Calculated properties

formula & system & method & remark & result \\
\hline
amorphous multicomponent oxide with In, Ga and Zn cations in a mole ratio of 1:4:1 & O atom (bonded to 1 In and 3 Ga; 2.68 Å from the defect) at an O vacancy (charge 0; the missing O was bonded to 2 Ga; nearest metals Ga at 1.7 Å, Ga at 1.7 Å, Zn at 2.7 Å, Ga at 2.9 Å and Zn at 3.1 Å) & HSE06 on r²SCAN geometries & such values missed their lab check; a learned potential made the glass & nuclear quadrupole coupling constant C_Q of ¹⁷O 3.71 MHz \\
amorphous multicomponent oxide with In, Ga and Zn cations in a mole ratio of 5:1:6 & In atom (bonded to 6 O; 3.28 Å from the defect) at an O vacancy with one H 2.7 Å away (charge -1; as H on metal; the missing O was bonded to 1 In, 1 Ga and 1 Zn; the metals nearest to the vacant site are Ga at 1.6 Å, Zn at 1.7 Å, In at 2.3 Å, Zn at 3.2 Å and Zn at 3.7 Å) & LAK on r²SCAN geometries & such values missed their lab check, which had only other elements; a learned potential made the glass; it may ionize in a larger cell; metals trap two of the electrons, and in HSE06 such forms are almost never as stable as charge +1 & C_Q (e²qQ/h) of ¹¹⁵In 177 MHz \\
silicon vacancy close to the Si(001)/Si2N2O interface & 5.2 Å into the Si from interface 1, at a site bonded to 4 Si & HISS & one site in one model; the same calculation in HSE06 missed its lab check & ε(+2/0) − E_VBM, Si 0.00 eV \\
surface reaction Ti(CH3)Cl3* + AlI2* ⟶ Ti(CH3)Cl2* + AlClI2* on the Al-terminated Al3Ti(110) slab & - & optB88-vdW//rev-vdW-DF2 & this method puts whole depositions too far uphill & ΔE_rxn (species adsorbed separately) 0.28 eV \\
pristine (110) facet of Ta & ordered monolayer of the phosphonic acid C12H11O3P (R-PO(OH)2 → RPO3H* + ½ H2, R = biphenyl-4-yl), 3.72 molecules per nm², 2 per cell & rev-vdW-DF2 & this kind of calculation missed its lab check; such changes were mostly too negative & Φ_coated − Φ_uncoated -2.35 eV \\
low-cristobalite SiO2(101) carrying 4.9 single (Q³) SiOH groups per 100 Å² & reaction O-SiH2I* + O → O-SiHI* + OH (hydrogen abstraction by a radical; following O-H* + SiH2I2 → O-SiH2I* + HI; the grafted Si is bonded to one O of the surface), 1.63 nm² cell & RPBE//r²SCAN+rVV10 & not checked against measurements & reaction energy from separated reactants to separated products -0.87 eV \\
bare Ag(111) & ordered monolayer of the alkyne C20H38 (R-C≡CH → RCC* + ½ H2, R = octadecyl), 5.56 molecules per nm², 2 per cell & BEEF-vdW on rev-vdW-DF2 geometries & this kind of calculation missed its lab check; such changes were mostly too negative & Φ_coated − Φ_uncoated -1.45 eV \\
gaseous GeMe2Br2 & name: dibromodimethylgermane & binary-encounter-Bethe (BEB) theory on G0W0 levels//ωB97X-D3(BJ) & not checked against measurements & ionization rate constant K_iz for Maxwellian electrons at T_e = 2 eV 5.2e-16 m³/s; ionization rate constant K_iz for Maxwellian electrons at T_e = 3 eV 4.4e-15 m³/s; ionization rate constant K_iz for Maxwellian electrons at T_e = 5 eV 2.8e-14 m³/s; ionization rate constant K_iz for Maxwellian electrons at T_e = 10 eV 1.4e-13 m³/s \\
substitutional Ta on the Ru site at the Σ3 (111)[1-10] symmetric tilt grain boundary of CsCl-type RuAl & one solute atom per 0.62 nm² & PBEsol & not checked against measurements; the fracture surfaces are metastable & Rice-Wang change in cleavage work per impurity atom (negative when embrittling), impurity left in place on cleavage -0.80 eV \\
Mo/o-HfO2/Mo stack in short circuit ((001)-oriented Pca2_1 film, (110)-oriented metal) & 8 cation planes thick, bcc Mo strained to fit the film, abrupt single-domain model, polarization counted from cubic fluorite, with 1/2 H added for each outermost cation at its top interface, polarized toward the top interface & r²SCAN+rVV10 & not checked against measurements & out-of-plane electric field in the film (negative when opposite to the polarization) 1.8 MV/cm \\
the gas-phase protolysis MoBr4 + HCOOH → Mo(HCOO)Br3 + HBr & - & r²SCAN-D4//ωB97X-D3(BJ) & the same calculation in ωB97M-V missed its lab check on activation energies & ΔH‡ (298 K, triplet path, vs. separated reactants) 33.0 kJ/mol \\
rutile TiO2 with 1 Ce for Ti in 16 formula units & stress-free, space group Cm & r²SCAN+rVV10 & not checked against measurements; the rutile cell can't hold a distortion that may lower it & O-projected weight of the valence band edge 0.98; normalized projection of the CBM onto Ce atoms 0.96 \\
a 4-atom In cluster on a free monolayer of MoS2, with one top S in 16 missing & unreacted with the surface & HSE06+D3(BJ)//r²SCAN+rVV10 & the same calculation in r2SCAN+rVV10 missed its lab check; the flat form isn't level & E_upright/heaped − E_flat 0.37 eV \\
wurtzite-structure Zn0.67Mg0.33O with 4.17% cation-site occupancy by lanthanum and 2.08% charge-compensating metal-site vacancies & stress-free, one quasi-random Zn29Mg16La2O48 cell, single domain & r²SCAN+rVV10 & not checked against measurements & elastic modulus C11 171 GPa; elastic modulus C12 100 GPa; elastic modulus C13 93 GPa; elastic modulus C33 165 GPa; elastic modulus C44 38 GPa \\
lone Ag atom adsorbed on Ru(0001) with both in-plane lattice constants expanded by 3% & - & transition-state theory on RPBE with r²SCAN+rVV10's prefactor & not checked against measurements; only a scale, as the barrier is under 3 kT & surface-diffusion hop rate per path, lowest-barrier direction, 25 °C 1.2e+11 s⁻¹; surface-diffusion hop rate per path, lowest-barrier direction, 100 °C 1.9e+11 s⁻¹; surface-diffusion hop rate per path, lowest-barrier direction, 250 °C 3.2e+11 s⁻¹; surface-diffusion hop rate per path, lowest-barrier direction, 400 °C 4.3e+11 s⁻¹ \\
pristine rhodium (111) substrate & C atom (in CO; bonded to O, and to 3 Rh of the surface; one of 2 alike) of reacted dicobalt hexacarbonyl tert-butylacetylene (split into C10H10Co2O4 (on Rh) and 2 × CO (on Rh)), coverage 1.01 per nm² & RPBE ΔSCF on r²SCAN+rVV10 geometries & not checked against measurements; other products may be lower & core-level C 1s binding-energy shift (relative to C bonded to O and Co in gaseous CCTBA, a mean over 6 such atoms, after adding the adsorbate-free surface's work function) -2.73 eV \\